Calculated properties

Within r²SCAN, MnCuNaTeSe (#156) (m/n superlattice, m = 1, n = 1) is found to have a formation energy from the elements of -0.73 eV/atom.